DFT results

rev-vdW-DF2 gives a sheet of W2MoS4Se2 (Cm) (2 layers) (remark: doubtful) an E_vac − E_CBM of 4.15 eV.

In the lab, Rb3Sb (cubic) shows an electron affinity of 1.2 eV (p-type). HSE06@PBE gives the (0001) surface of hexagonal Rb3Sb (P63/mmc) (11.1 Å film) an E_vac − E_CBM of 1.69 eV.

LDA predicts that a nanosheet of WTe₂ has an E_vac − E_CBM of 3.94 eV.

Experimentally, HfO2 (phase not stated) has an electron affinity of 2.7 eV. r2SCAN gives the (1 0 0) face of tetragonal HfO₂ (8.9 Å film) an E_vac − E_CBM of 1.57 eV.